Compound	System	Theory	Remark	Minimum bond distance r_min(N–Si) [Å]	Maximum bond distance r_max(N–Si) [Å]	Surface–adsorbate N–Si bond length [Å]
β-Si3N4 (0001) with surface densities of 6.0 nm⁻² for NH2 and 6.0 nm⁻² for NH	surface N atom (bonded to 2 Si, and to Si of the adsorbate; 1.4 Å below the adsorbate-free surface's top heavy atom) beside the adsorbed product of the step N-H* + N-Si(SiCl3)Cl2* → (N)2Si(SiCl3)Cl* + HCl (earlier: Si2Cl6 binds at N-H and loses Cl as HCl; SiCl3 = trichlorosilyl), coverage 0.67 per nm²	r2SCAN+rVV10	the product may have lower forms	1.73	1.76	1.73